a shorted capacitor of tetragonal (P4mm) PbZr0.5Ti0.5O3 (001) between Pd(001) electrodes, 16 cation planes thick, ending in (Zr,Ti)O2 below and PbO above, ordered alloy, fcc Pd strained to fit the film, single domain, polarized away from the top interface, planes counted from the interface that the polarization points away from
functional: r2SCAN+rVV10
remark: not checked against measurements; an interface reacted
out-of-plane polar off-centering of cations relative to anions in cation plane 13: 0.42 Å
out-of-plane polar off-centering of cations relative to anions in cation plane 14: 0.32 Å
out-of-plane polar off-centering of cations relative to anions in cation plane 15: 0.37 Å
out-of-plane polar off-centering of cations relative to anions in cation plane 16: 0.36 Å